Calculated properties

With hybrid DFT (HSE06), we obtain for the Al$_{\mathrm{Hf}}$–Si$_{\mathrm{Hf}}$ pair in baddeleyite-type HfO$_{2}$ (charge 0, spin 1/2, about C1 symmetry, nucleus: O with 1 O at 2.13 Å and 3 Hf at 2.14 to 2.20 Å, with the most spin) (remark: a lower, rearranged state exists) an isotropic ¹⁷O hyperfine coupling a of -82.1 MHz, an axial ¹⁷O hyperfine coupling b (A∥ = a + 2b) of -93.8 MHz, a quadrupole coupling eQVzz/h of ¹⁷O of -8.40 MHz, a field-gradient asymmetry η of 0.12, a net spin on the atom (in its Voronoi cell) of 0.579 electrons and a net s spin on the atom (in its PAW sphere) of 0.014 electrons.
With harmonic transition-state theory on r²SCAN+rVV10//rev-vdW-DF2, we obtain for Me-amd loss from adsorbed Al(Me-amd)(CH$_{3}$) on Co(0001), giving adsorbed Al(CH$_{3}$) and adsorbed Me-amd (Me-amd: N,N'-dimethylacetamidinate) (remark: the same calculation in rev-vdW-DF2 missed its lab check on barriers) a log10 of the forward rate constant in s⁻¹ (200 °C) of 6.9, a log10 of the forward rate constant in s⁻¹ (300 °C) of 7.8, a log10 of the forward rate constant in s⁻¹ (400 °C) of 8.4 and a log10 of the backward rate constant in s⁻¹ (300 °C, per site at unit coverages) of 9.0.
Calculations on 2H-WS$_{2}$ (P63/mmc) with a substitutional Hf_W density of 7.7×10²⁰ cm⁻³ (4.17% of the W sublattice) (bulk layered compound, periodic impurities in the neutral charge state, lattice vectors from r2SCAN+rVV10 before doping, SOC off) with LAK on r²SCAN+rVV10 geometries (remark: not checked against measurements; its carriers just fill a band of the ordered array, and might be free in a random alloy) yield an energy of the conduction valley at 0.25 of the way from K to H relative to the band edge (undoped host) of 0.163 eV and a change on doping in the energy of the conduction valley at 0.25 of the way from K to H relative to the band edge of 0.022 eV.
With r²SCAN with HSE06 band edges, we obtain for a Fe$_{\mathrm{Ti}}$ center in rhombohedral BaTiO$_{3}$ (remark: a further charge may be stable; this method missed its lab check) a highest stable charge of 3 e and a lowest stable charge of -2 e.
Calculations on the first-formed intermediate in the aqueous reaction of H$_{3}$PO$_{4}$ with the HfO$_{2}$ model cluster Hf(OH)$_{3}$-OHf(OH)$_{3}$ that cleaves the hafnium–oxygen bond (no further explicit waters, etchant at 1 mol/L, a path on which the metal first binds the new group; at this point: with the bond whole and a new group other than water on the metal) with ωB97M-V/SMD//B3LYP-D4 yield a Hf-O Wiberg bond order (bond to the leaving group) of 0.87, an intrinsic atomic orbital charge on the central Hf of 1.84 e and an intrinsic atomic orbital charge on the leaving O of -0.84 e.
With binary-encounter-Bethe (BEB) theory on G0W0 levels//ωB97X-D3(BJ), we obtain for gaseous PFBr (name: bromofluorophosphorus) (remark: not checked against measurements) a total electron-impact ionization cross section at 10 eV of 0.104 Å², a total electron-impact ionization cross section at 12 eV of 0.396 Å², a total electron-impact ionization cross section at 15 eV of 1.58 Å², a total electron-impact ionization cross section at 20 eV of 3.45 Å², a total electron-impact ionization cross section at 30 eV of 6.07 Å² and a total electron-impact ionization cross section at 50 eV of 8.08 Å².
Calculations on a free-standing (101) slab of tetragonal (P42/nmc) Hf$_{0.5}$Zr$_{0.5}$O$_{2}$ with 6 cation layers (indexed on a 3.6 × 3.6 × 5.2 Å cell, Hf and Zr in alternate planes, with 2 H2O taken up on each face, doped with 2 Y for Hf and 1 O vacancy per 45 Å² cell, dopants in the second cation layer at the face with the higher vacuum level before doping) with r²SCAN+rVV10 (remark: this method missed its lab check) yield a segregation energy from the film's middle (negative if favorable) of -0.092 eV per Y.
Calculations on a RhAl(001)/KNbO$_{3}$(001)/RhAl(001) capacitor (P4mm film, Rh-terminated electrodes) under short-circuit boundary conditions (16 cation planes thick, ending in NbO2 below and KO above, CsCl-type RhAl strained to fit the film, abrupt single-domain model, polarized toward the top interface, reached by spontaneous reversal from the opposite polarity, planes counted from the interface that the polarization points away from) with r²SCAN+rVV10 (remark: not checked against measurements; the electrode is strained by up to 5.6%) yield a density of states at the Fermi level in cation plane 1 of 0.25 per eV per cation, a density of states at the Fermi level in cation plane 2 of 0.0055 per eV per cation, a density of states at the Fermi level in cation plane 3 of 0.020 per eV per cation, a density of states at the Fermi level in cation plane 4 of 0.00037 per eV per cation, a density of states at the Fermi level in cation plane 5 of 0.0025 per eV per cation and a density of states at the Fermi level in cation plane 6 of 4.6e-05 per eV per cation.
Calculations on ZrCp(NMe2)3 adsorbed on bare Ti(0001) (coverage 0.84 per nm², intact) with r²SCAN+rVV10 (remark: partly dissociated, with a bond stretched by over 18%; may include a change of the slab's magnetic state; the slab's magnetism is unchecked; the slab's magnetism is probably much exaggerated; at best metastable, as a reacted form is lower in r2SCAN+rVV10) yield a deformation energy of the surface of 1.16 eV, a deformation energy of the adsorbate of 8.52 eV, an interaction energy of the deformed adsorbate and surface of -13.90 eV and a nonlocal dispersion term of the adsorption energy of -1.30 eV.
With DFT (r2SCAN), we obtain for an O atom (bonded to 1 Ga and 2 Zn; 2.96 Å from the defect) at interstitial H (charge -1; as a hydroxyl; nearest metals Zn at 2.5 Å, Zn at 2.6 Å, Ga at 2.7 Å, Zn at 2.7 Å and Ga at 2.7 Å) in non-crystalline Ga-Zn oxide of metal composition Ga:Zn = 1:2 (remark: such values missed their lab check; a learned potential made the glass; metals trap two of the electrons, and in HSE06 such forms are almost never as stable as charge +1; includes a lasting rearrangement of the glass) a quadrupole coupling C_Q of ¹⁷O of -3.75 MHz and a field-gradient asymmetry η of 0.87.
Calculations on an N vacancy near the interface of SiO2 on Si3N4 (model 2) (6.3 Å from interface 2 in a-Si$_{3}$N$_{4}$, coordinated by 3 Si) with hybrid DFT (HSE06) (remark: one site in one model; this method missed its lab check) yield a transition level above valence band of amorphous Si3N4 (+2/+1) of 1.12 eV, a transition level below conduction band of amorphous Si3N4 (+2/+1) of 3.33 eV, a transition level above valence band of amorphous SiO2 (+2/+1) of 3.73 eV, a transition level below conduction band of amorphous SiO2 (+2/+1) of 3.75 eV, a transition level above valence band of amorphous Si3N4 (+1/0) of 1.52 eV and a transition level below conduction band of amorphous Si3N4 (+1/0) of 2.93 eV.
With r²SCAN+rVV10, we obtain for the reaction B-O + HCl → B-Cl + H-O of one molecule with one B-O bond in borosilicate glass with four B to 15 Si (modelled as Si30B8O72) (at one 1.37 Å bond picked as typical, with the attacked B bonded to 3 O, and the leaving O to 1 B and 1 Si at an angle of 131° to the bond, before the molecule comes) (remark: the glass is a bond-switching model) a Bader charge of the attacked B of 2.43 e and a Bader charge of the leaving O of -1.62 e.
With r²SCAN+rVV10, we obtain for lithium and niobium co-doped zinc blende GaN, 4.17 at.% Li and 4.17 at.% Nb on the cation sublattice (zero pressure, one Ga$_{44}$Li$_{2}$Nb$_{2}$N$_{48}$ SQS) (remark: not checked against measurements) an energy relative to the wurtzite phase of 45.6 meV per formula unit.
Calculations on the third transition state in the aqueous cleavage of the Si-Si bond of SiH(OH)-Si on an edge of a ten-atom cage cut from silicon and capped with H, as on a (100) face (a cluster model of silicon) by HF2⁻ with NH4⁺ (3 further explicit waters, etchant at 1 mol/L, its parts already together, associative path; at this point: 2 H transfers) with ωB97M-V/SMD//B3LYP-D4 yield an intrinsic atomic orbital charge on the central Si of 1.29 e and an intrinsic atomic orbital charge on the leaving Si of -0.23 e.
With r²SCAN+rVV10, we obtain for the reaction Mg* + 2 F* + 2 N2H4(g) → Mg vacancy + MgF2(N2H4)2(g) at a top Mg atom (originally bonded to 5 F) on (110)-oriented MgF$_{2}$ surface (cell area 1.58 nm²) (remark: not checked against measurements) an overall reaction energy per atom removed of 3.49 eV.
With DFT (r2SCAN), we obtain for an O atom (bonded to 3 In; 3.13 Å from the defect) at an O vacancy (charge +2; the missing O was bonded to 3 In; nearest metals In at 2.2 Å, In at 2.5 Å, In at 3.1 Å, Ga at 3.5 Å and In at 3.5 Å) in a-InGaZnO (In:Ga:Zn = 3:1:1) (remark: such values missed their lab check; a learned potential made the glass) a quadrupole coupling C_Q of ¹⁷O of 2.99 MHz and a field-gradient asymmetry η of 0.68.
Calculations on an ordered monolayer of the sulfonic acid C10H5F17O3S (R-SO3H → RSO3* + ½ H2, R = 1H,1H,2H,2H-perfluorodecyl) on pristine Ru(0001) (packing density 3.17 molecules/nm², 2 per supercell) with BEEF-vdW on rev-vdW-DF2 geometries (remark: this kind of calculation missed its lab check; such changes were mostly too negative) yield a change in work function on coating of -0.60 eV.
With DD-PBE0 on HSE06 geometries, we obtain for the Li$_{\mathrm{Zn}}$–Sn$_{\mathrm{Ga}}$ pair in Ga1 In1 O4 Zn1 in P2/m, No. 10 (Ga and Zn ordered in rows, charge +1, spin 1/2, about C1 symmetry, nucleus: Sn with 5 O at 1.96 to 2.08 Å, part of the defect, 4.14 Å from the atom with the most spin) (remark: the isotropic part lacks core polarization) an isotropic ¹¹⁹Sn hyperfine coupling a of 9.44 MHz and an axial ¹¹⁹Sn hyperfine coupling b (A∥ = a + 2b) of -0.42 MHz.
With PBEsol on HSE06 geometries, we obtain for the Al$_{\mathrm{Hf}}$–W$_{\mathrm{Hf}}$ pair in Hf1 O4 Zr1 in Pc, No. 7 (polar orthorhombic phase, Hf and Zr in alternate (001) planes, charge -1, spin 1, about C1 symmetry, nucleus: Zr with 7 O at 2.02 to 2.34 Å, 3.41 Å from the atom with the most spin) (remark: not checked against measurements) a quadrupole coupling eQVzz/h of ⁹¹Zr of -29.4 MHz.
Calculations on the B$_{\mathrm{Ga}}$–Li$_{\mathrm{i}}$ pair in Ga1 N1 (charge +1, atom: N with 1 B at 1.68 Å, 3 Ga at 2.01 to 2.05 Å and 1 Li at 2.29 Å, 1.7 Å from the defect) with PBEsol ΔSCF on r²SCAN geometries (remark: such values missed their lab check) yield a core-level N 1s binding-energy shift (relative to the perfect crystal) of 0.68 eV.
With r²SCAN+rVV10, we obtain for the reaction HCl(g) → Cl* + H* (dissociative adsorption; Cl goes to the In adatom and H to the In rest atom) at an adatom and the nearest rest atom (bare In and bare In) on clean In-adatom InN(0001)-(2×2) surface (surface supercell of 1.30 nm²) (remark: not checked against measurements; the path was followed in a higher electronic state; the surface has already gained unpaired spins) an adsorption energy before reaction (negative if bound) of -0.14 eV.
Calculations on the wet-chemical oxidation of the Si-C bond in a SiOCH low-k dielectric (Si(OSiH$_{3}$)$_{2}$(OH)-CH$_{3}$ cluster) by aqueous H$_{2}$SO$_{5}$ (nonconcerted oxidation, 3 additional explicit H₂O, 1 M preformed etchant complex) with LC-ωPBE-D3(BJ)/SMD//B3LYP-D4 (remark: this method missed its lab check; the change with temperature is unreliable; B3LYP-D4 and ωB97M-V disagree, so the saddle may be misplaced) yield a log10 of the Eyring rate per bond in s⁻¹ (80 °C, 1 mol/L of preassociated etchant) of -17.3 and a log10 of the Eyring rate per bond in s⁻¹ (130 °C, 1 mol/L of preassociated etchant) of -14.9.
With rev-vdW-DF2, we obtain for the elementary step CH$_{2}$OH* → CHOH* + H* on the Al/Cu-terminated η2-CuAl(001) surface, with cell axes ordered b < c < a a C-H distance in the transition state (breaking bond) of 2.21 Å, a magnitude of the transition state's imaginary frequency (rigid slab) of 257 cm-1, a net Bader charge on the adsorbate in the transition state of -1.02 e and a zero-point correction to the forward barrier of -0.17 eV.
With RPBE//r²SCAN+rVV10, we obtain for the reaction Pb (adatom) + Ge (top layer) → Pb (top layer) + Ge (adatom) (an adatom's exchange into the top layer) on bare Ge(001)-2×1 surface (surface supercell of 2.56 nm²) (remark: not checked against measurements) a reaction energy of 0.24 eV.
Calculations on Ag on Si's site in IrSi in Pnma with PBEsol on r²SCAN geometries (remark: not checked against measurements) yield a solution energy (against bulk Ag and bulk Si) of 3.49 eV.
With r²SCAN+rVV10, we obtain for Ca on Al's site in AlSb in F-43m a unpaired electrons (charge +1) of 0.0, a unpaired electrons (charge 0) of 1, a unpaired electrons (charge -1) of 0.0 and a local moment on the Ca atom (charge 0, in its PAW sphere) of 0.03 μB.
Calculations on a Si dangling bond (backed by two Si and one Ge, a model of the Pb1 centre) near the interface of SiO2 on Si0.75Ge0.25(001) strained to Si (1.0 Å into the Si0.75Ge0.25 from interface 1, total charge 0, reaction: Si-Cl + H2O → Si-OH + HCl) with HISS (remark: one path at one site in one model; not checked against measurements) yield an energy of the initial state relative to the neutral passivated site alone and H2O in the gas of -0.17 eV, an energy of the transition state relative to the neutral passivated site alone and H2O in the gas of 1.13 eV and an energy of the final state relative to the neutral passivated site alone and H2O in the gas of 0.37 eV.
With DFT (r2SCAN), we obtain for an O atom (bonded to 1 In, 2 Ga and 1 Zn; 3.49 Å from the defect) at interstitial H (charge -1; as H on metal; nearest metals Ga at 1.6 Å, Ga at 1.8 Å, Ga at 2.8 Å, In at 3.0 Å and Ga at 3.2 Å) in a-InGaZnO (In:Ga:Zn = 1:2:1) (remark: not checked against measurements; a learned potential made the glass; usually not the lowest form at this charge; without the cell's charged background, about 0.2 eV higher per unit of positive charge; with the core hole its sign may differ) an initial-state O 1s binding-energy shift (relative to its element's mean in the defect-free film) of -0.04 eV and an initial-state O 1s binding-energy shift (relative to the same atom without the defect) of -0.14 eV.
Calculations on an H atom (of a hydroxyl; nearest O at 0.973 and 1.93 Å; its O has In at 2.26 Å (which has 6 O), In at 2.37 Å (6 O), In at 2.39 Å (5 O)) at interstitial H (charge -1; as a hydroxyl; nearest metals Zn at 2.6 Å, In at 2.7 Å, Ga at 2.8 Å, In at 2.9 Å and In at 2.9 Å) in a-InGaZnO (In:Ga:Zn = 5:1:6) with LAK on r²SCAN geometries (remark: such values missed their lab check, which had only other elements; a learned potential made the glass; it may ionize in a larger cell; metals trap two of the electrons, and in HSE06 such forms are almost never as stable as charge +1) yield a quadrupole coupling C_Q of ²H of 0.272 MHz and a field-gradient asymmetry η of 0.01.
With DFT (r2SCAN), we obtain for an O vacancy with added N near the interface of SiO2 on the polar faces of Al0.25Ga0.75N (1.0 Å into the amorphous SiO2 from interface 1, the metal face, (0001), of Al0.25Ga0.75N against SiO2) (remark: one site in one model; the same calculation in HSE06 missed its lab check) a transition level above valence band of Al0.25Ga0.75N (+2/+1) of 0.08 eV, a transition level above valence band of Al0.25Ga0.75N (+1/0) of 0.89 eV and a transition level above valence band of Al0.25Ga0.75N (0/-1) of 2.13 eV.
With LAK ΔSCF on r²SCAN geometries, we obtain for an In atom (neighbours O at 2.04, 2.09, 2.15 and 2.38 Å; H at 1.80 Å; nearest metal In at 3.29 Å; 1.68 Å from the defect) at an O vacancy holding one H (charge +1; as H on metal; the missing O was bonded to 3 In; nearest metals In at 1.7 Å, In at 2.0 Å, In at 3.3 Å, Zn at 3.5 Å and In at 3.6 Å) in non-crystalline In-Zn oxide of metal composition In:Zn = 2:1 (remark: not checked against measurements; a learned potential made the glass; includes a lasting rearrangement of the glass; without the cell's charged background, about 0.2 eV higher per unit of positive charge) a core-level In 3d binding-energy shift (relative to its element's mean in the defect-free film) of -0.16 eV.
With PBEsol on HSE06 geometries, we obtain for Au on Ge's site in diamond-cubic Ge in Fd-3m (at the measured lattice, charge -2, spin 1/2, about Cs symmetry, nucleus: Ge with 4 Ge at 2.45 to 2.46 Å, 2.45 Å from the atom with the most spin, mean of 2 alike) (remark: not a gapped ground state in this method; sensitive to the k-mesh) a net spin on the atom (in its Voronoi cell) of 0.023 electrons.